Computed values

## Re2C in P63mc
r2SCAN meta-GGA results
ρ: 18.42 g/cm³
energy relative to competing phases: 70 meV per atom
cohesive energy: 7.58 eV/atom
total DOS at the Fermi energy: 0.31 per eV per atom

## LaWO₅ in P1̄
r²SCAN+rVV10 results
ρ: 7.42 g/cm³
energy relative to competing phases: 97 meV per atom
cohesive energy: 6.60 eV/atom

## Ge3WN6 in P3m1
r2SCAN meta-GGA results
ρ: 7.45 g/cm³
energy relative to competing phases: 108 meV per atom
cohesive energy: 4.98 eV/atom

## ZrNiAg₂ in Cmcm
r2SCAN meta-GGA results
ρ: 8.97 g/cm³
energy relative to competing phases: 182 meV per atom
cohesive energy: 4.07 eV/atom
total DOS at the Fermi energy: 0.59 per eV per atom

## Y₂Ni₂O₅ in C2/m
r²SCAN+U results
ρ: 6.07 g/cm³
energy relative to competing phases: 110 meV per atom

## Cu₃VS₃ in C2/m
r²SCAN+rVV10 results
ρ: 5.19 g/cm³
cohesive energy: 4.32 eV/atom
total DOS at the Fermi energy: 0.392 per eV per atom

## ScTh3P2O3N in P3m1
r2SCAN meta-GGA results
ρ: 7.99 g/cm³
energy relative to competing phases: 33 meV per atom
cohesive energy: 7.05 eV/atom

## Ca₂Mg₃CdNiS₇ in R3̄m
r2SCAN meta-GGA results
ρ: 3.44 g/cm³
energy relative to competing phases: 73 meV per atom
cohesive energy: 4.08 eV/atom

## Mn2Ga2AlSi in Pmm2
r2SCAN meta-GGA results
ρ: 6.17 g/cm³
energy relative to competing phases: 141 meV per atom
cohesive energy: 3.51 eV/atom
total DOS at the Fermi energy: 0.38 per eV per atom

## NiAl₂O₅ in C2/m
r²SCAN+U results
ρ: 4.11 g/cm³
energy relative to competing phases: 168 meV per atom

## AsF in P-1
r²SCAN+rVV10 results
ρ: 4.11 g/cm³
energy relative to competing phases: 19 meV per atom
cohesive energy: 3.49 eV/atom

## BaY₂WTe₆ in P2₁/m
r2SCAN meta-GGA results
ρ: 5.71 g/cm³
energy relative to competing phases: 76 meV per atom
cohesive energy: 4.44 eV/atom
total DOS at the Fermi energy: 0.11 per eV per atom

## gadolinium aluminate perovskite in Pnma
r2SCAN meta-GGA results
ρ: 7.44 g/cm³
energy relative to competing phases: -19 meV per atom
cohesive energy: 6.81 eV/atom
measured: density 7.44 g/cm³ (perovskite)

## NiSi₂Sb in P2₁/m
r²SCAN+rVV10 results
ρ: 5.58 g/cm³
energy relative to competing phases: 45 meV per atom
cohesive energy: 4.56 eV/atom
total DOS at the Fermi energy: 0.25 per eV per atom

## LaCo₂Al in Pmmn, without spin polarization
r2SCAN meta-GGA results
ρ: 6.33 g/cm³
cohesive energy: 4.32 eV/atom
total DOS at the Fermi energy: 1.604 per eV per atom

## YCu₃As₂ in P4/nmm, without spin polarization
r2SCAN meta-GGA results
ρ: 7.23 g/cm³
cohesive energy: 4.10 eV/atom
total DOS at the Fermi energy: 0.308 per eV per atom

## ZnMo₂O₇ in C2/c
r2SCAN meta-GGA results
ρ: 5.27 g/cm³
energy relative to competing phases: 17 meV per atom
cohesive energy: 5.26 eV/atom

## YMg3AsP2 in P21/m
r²SCAN+rVV10 results
ρ: 3.36 g/cm³
energy relative to competing phases: 57 meV per atom
cohesive energy: 3.90 eV/atom

## TlPb₂SbO₄ in Pmn2₁
r²SCAN+rVV10 results
ρ: 8.70 g/cm³
energy relative to competing phases: 2 meV per atom
cohesive energy: 4.10 eV/atom

## HfFe₃As₄ in P3̄m1
r²SCAN+rVV10 results
ρ: 8.27 g/cm³
cohesive energy: 4.56 eV/atom
total DOS at the Fermi energy: 0.405 per eV per atom

## PtWSe₄ in P312
rev-vdW-DF2 results
ρ: 9.09 g/cm³
total DOS at the Fermi energy: 0.10 per eV per atom

## bismuth oxide in R3
r2SCAN meta-GGA results
ρ: 8.14 g/cm³
cohesive energy: 3.75 eV/atom
measured: Bi2O3 (P21/c): cohesive energy 1735.6 kJ/mol (298 K, enthalpy of atomisation at 298.15 K); Bi2O3 (α (bismite), P21/c): density 9.37 g/cm³ (calculated from unit cell, X-ray density)

## delafossite copper scandium oxide in R3̄m
r2SCAN meta-GGA results
ρ: 4.59 g/cm³
energy relative to competing phases: 12 meV per atom
cohesive energy: 5.99 eV/atom

## Mg2HfAs in Pbcm
r²SCAN+rVV10 results
ρ: 5.89 g/cm³
energy relative to competing phases: 90 meV per atom
cohesive energy: 3.85 eV/atom
total DOS at the Fermi energy: 0.40 per eV per atom

## InTiIrO5 in P-1
r²SCAN+U results
ρ: 7.77 g/cm³
energy relative to competing phases: 135 meV per atom

## Zr₃C in R3m
r2SCAN meta-GGA results
ρ: 6.22 g/cm³
energy relative to competing phases: 21 meV per atom
cohesive energy: 6.71 eV/atom
total DOS at the Fermi energy: 0.42 per eV per atom

## Mn₉Te₂Cl₁₆ in Pnnm
r²SCAN+rVV10 results
ρ: 3.60 g/cm³
energy relative to competing phases: 42 meV per atom
cohesive energy: 3.60 eV/atom

## Sc₆Zr₃Ru₄Cd₂Zn₃ in P3̄m1
r²SCAN+rVV10 results
ρ: 6.92 g/cm³
energy relative to competing phases: 36 meV per atom
cohesive energy: 4.82 eV/atom
total DOS at the Fermi energy: 0.57 per eV per atom

## SrCoMnN₂ in Cc
r2SCAN meta-GGA results
ρ: 5.66 g/cm³
energy relative to competing phases: 115 meV per atom
cohesive energy: 4.42 eV/atom

## Y2AgNiO5 in Pna21
r²SCAN+U results
ρ: 5.72 g/cm³
energy relative to competing phases: 108 meV per atom

## SrW5Si3 in Pmma, no spin
r2SCAN meta-GGA results
ρ: 11.28 g/cm³
cohesive energy: 6.36 eV/atom
total DOS at the Fermi energy: 0.28 per eV per atom

## Ag₂InI₅ in C2
r2SCAN meta-GGA results
ρ: 4.95 g/cm³
energy relative to competing phases: 34 meV per atom
cohesive energy: 2.26 eV/atom